- CaZnSn3O8 (P63mc, no. 186): r2SCAN bulk modulus 71 GPa
- TiWO5 (P4/n, no. 85): r²SCAN+U bulk modulus 34 GPa